At the PBE level, cobalt nickel silicide (Co2NiSi6) [Immm] shows a lattice parameter a of 3.792 Å, a b-axis lattice constant of 5.382 Å, a unit-cell edge length c of 11.39 Å, a D_calc of 4.928 g/cm³, a mean NN distance of 2.318 Å and a shortest nearest-neighbor distance of 2.312 Å.
According to PBE, Ge incorporated on the As sublattice in lanthanum gallium arsenide (La6GaAs) [P4/mmm] (1/4 substitution) has a density of states N(E) averaged over approximately EF ± 0.4 eV of 1.190 states/eV per atom.
According to PBE, a neutral S-on-Se antisite in a sheet of Ga2SeS (36-atom cell, from the pure elements) has a ΔEf of -0.18 eV.
According to PBEsol, Hf4NbC3N2 [Imm2] has a density of states N(E) averaged over approximately EF ± 0.4 eV of 0.261 states/eV per atom.